Calculated properties

gold trisulfide [Fdd2], temperature: 300 / PET-MAD, anharmonic (SCPH), on a structure that the potential relaxed and DFT didn't / lowest static frequency in the superlattice at 300 K by SCPH in a learned potential 3 cm⁻¹ / static frequency of the softest mode that doubles the cell at 300 K by SCPH in a learned potential 3 cm⁻¹ / anharmonicity σ, with zero-point motion, at 300 K by SCPH in a learned potential 0.33 / vibrational free energy at 300 K by SCPH in a learned potential -39.6 meV per atom / anharmonicity σ, without zero-point motion, at 300 K by SCPH in a learned potential 0.33
RbPt4Sn12 [Im-3], temperature: 300 / PET-MAD, anharmonic (SCPH), on a structure that the potential relaxed and DFT didn't / lowest static frequency in the superlattice at 300 K by SCPH in a learned potential 23 cm⁻¹ / static frequency of the softest mode that doubles the cell at 300 K by SCPH in a learned potential 32 cm⁻¹ / anharmonicity σ, with zero-point motion, at 300 K by SCPH in a learned potential 0.25 / vibrational free energy at 300 K by SCPH in a learned potential -56.9 meV per atom / temperature from which it is stable by SCPH in a learned potential 0.0 K / anharmonicity σ, without zero-point motion, at 300 K by SCPH in a learned potential 0.25
Zr4Rh7Si6 [Im-3m], temperature: 300 / PET-MAD, anharmonic (SCPH), on a structure that the potential relaxed and DFT didn't / lowest static frequency in the superlattice at 300 K by SCPH in a learned potential 61 cm⁻¹ / static frequency of the softest mode that doubles the cell at 300 K by SCPH in a learned potential 63 cm⁻¹ / anharmonicity σ, with zero-point motion, at 300 K by SCPH in a learned potential 0.18 / vibrational free energy at 300 K by SCPH in a learned potential -1.6 meV per atom / temperature from which it is stable by SCPH in a learned potential 0.0 K / anharmonicity σ, without zero-point motion, at 300 K by SCPH in a learned potential 0.17
NdCoSi3 [I4mm], temperature: 300 / PET-OMat, anharmonic (SCPH), on a structure that the potential relaxed and DFT didn't / lowest static frequency in the superlattice at 300 K by SCPH in a learned potential 55 cm⁻¹ / static frequency of the softest mode that doubles the cell at 300 K by SCPH in a learned potential 84 cm⁻¹ / anharmonicity σ, with zero-point motion, at 300 K by SCPH in a learned potential 0.19 / vibrational free energy at 300 K by SCPH in a learned potential 3.2 meV per atom / temperature from which it is stable by SCPH in a learned potential 0.0 K / anharmonicity σ, without zero-point motion, at 300 K by SCPH in a learned potential 0.18
Sc4Mg3Cu [P4/mmm], temperature: 300 / PET-MAD, anharmonic (SCPH), on a structure that the potential relaxed and DFT didn't / lowest static frequency in the superlattice at 300 K by SCPH in a learned potential 34 cm⁻¹ / static frequency of the softest mode that doubles the cell at 300 K by SCPH in a learned potential 34 cm⁻¹ / anharmonicity σ, with zero-point motion, at 300 K by SCPH in a learned potential 0.25 / vibrational free energy at 300 K by SCPH in a learned potential -21.7 meV per atom / temperature from which it is stable by SCPH in a learned potential 0.0 K / anharmonicity σ, without zero-point motion, at 300 K by SCPH in a learned potential 0.24
MgHf3N4 [Pm-3m], temperature: 300 / PET-MAD, anharmonic (SCPH), on a structure that the potential relaxed and DFT didn't / lowest static frequency in the superlattice at 300 K by SCPH in a learned potential 87 cm⁻¹ / static frequency of the softest mode that doubles the cell at 300 K by SCPH in a learned potential 101 cm⁻¹ / anharmonicity σ, with zero-point motion, at 300 K by SCPH in a learned potential 0.16 / vibrational free energy at 300 K by SCPH in a learned potential 36.5 meV per atom / temperature from which it is stable by SCPH in a learned potential 0.0 K / anharmonicity σ, without zero-point motion, at 300 K by SCPH in a learned potential 0.15